Nb$_{3}$VAs$_{4}$Te$_{4}$ (C2), at a pressure of 6 GPa by HSE06 hybrid DFT -> calculated band-gap energy 0.00 eV
Nb$_{2}$PbC (P6$_{3}$/mmc), in the Nb$_{2}$GaC lattice by AM05 -> calculated band-gap energy 0.00 eV
Li$_{2}$AgAsI$_{6}$ (R$\bar{3}$) by HSE06 hybrid DFT -> calculated band-gap energy 2.48 eV
SrAu$_{2}$GaAl (I$\bar{4}$m2) by HSE06 hybrid DFT -> calculated band-gap energy 0.00 eV
C$_{20}$H$_{20}$S$_{2}$ (P$\bar{1}$), at a pressure of 2 GPa by HSE06+D3 -> calculated band-gap energy 3.35 eV
Y$_{3}$NbO$_{7}$ (Cmcm), under biaxial strain of +1.6% in the (001) plane by GW (G0W0 from r²SCAN) -> calculated band-gap energy 4.77 eV
Mg$_{4}$In$_{3}$Sn (P4/mmm) by HSE06 hybrid DFT -> calculated band-gap energy 0.00 eV
YCuS$_{2}$ (C2/m) by r2SCAN meta-GGA -> calculated band-gap energy 1.74 eV
GeMg$_{4}$O$_{5}$ (I4/mmm) by vdW-DF -> calculated band-gap energy 0.00 eV
Li$_{3}$AgI$_{4}$ (Amm2) by HSE06 hybrid DFT -> calculated band-gap energy 3.96 eV
ε-Au$_{3}$In, under biaxial strain of +0.75% in the (001) plane by SOGGA -> calculated band-gap energy 0.00 eV
LaLuCu$_{2}$O$_{6}$ (R32) by sX-LDA -> calculated band-gap energy 0.00 eV
ordered MnSi$_{0.5}$Ge$_{0.5}$ (P2$_{1}$) by PBEsol+DMFT -> calculated band-gap energy 0.00 eV
polar orthorhombic HfO$_{2}$ (Pca2$_{1}$), strained +2.25% in shear between [010] and [001] by r2SCAN meta-GGA -> calculated band-gap energy 4.93 eV [experiment: unstrained HfO2 (monoclinic, P21/c): band gap = 5.8 eV]
Ti$_{4}$Ir$_{2}$Co$_{4}$NiPtAl$_{4}$ (I$\bar{4}$2m), ε = +2% along [001], all other strain components zero by r2SCAN meta-GGA -> calculated band-gap energy 0.00 eV
Mg$_{2}$BeCd$_{3}$Te$_{6}$ (P3m1), under biaxial strain of -1.5% in the (0001) plane by DFT (PBEsol) -> calculated band-gap energy 1.07 eV
Sb4O3 (R-3m) by HSE06 hybrid DFT -> calculated band-gap energy 0.00 eV
Ba4BiI5 (Immm), +2.25% shear strain between [010] and [001] by GW (G0W0 from r²SCAN) -> calculated band-gap energy 2.46 eV
InGa$_{3}$As$_{2}$Sb$_{2}$ (Pmm2) by HSE06 hybrid DFT -> calculated band-gap energy 0.35 eV
Mo$_{3}$Pt$_{3}$Co$_{2}$ (Pmm2), strained +4.5% in shear between [001] and [100] by r2SCAN meta-GGA -> calculated band-gap energy 0.00 eV
YPdGa (P$\bar{6}$2m) by r²SCAN-L -> calculated band-gap energy 0.00 eV
CaPtPd$_{2}$ (P4/mmm) by HSE06 hybrid DFT -> calculated band-gap energy 0.00 eV
Sc$_{6}$Zn$_{7}$ (R$\bar{3}$m) by HSE06 hybrid DFT -> calculated band-gap energy 0.00 eV
CaAgSn$_{2}$ (P4/nmm), in the CaAgBi$_{2}$ lattice by r2SCAN meta-GGA -> calculated band-gap energy 0.00 eV